DFT results

HSE06@PBE gives InGa5Te6 [Cm] a calculated smallest valence-to-conduction band gap at the same k-point of 1.147 eV.
GW (G0W0 from PBE) predicts that trigonal TiAsCl [P3m1, no. 156] ((0001) plane strained biaxially by +2%) has a calculated smallest valence-to-conduction band gap at the same k-point of 1.546 eV.
PBE+D3 gives orthorhombic GaAl2P3 [Cmc21, no. 36] (Cmc21 ordered phase, 56% dissimilar pairs) a calculated smallest valence-to-conduction band gap at the same k-point of 1.775 eV.
DFT-PBEsol predicts that tetragonal Na2PtH4 [I4/mmm, no. 139] ((100) plane strained biaxially by -3%) has a calculated smallest valence-to-conduction band gap at the same k-point of 2.145 eV.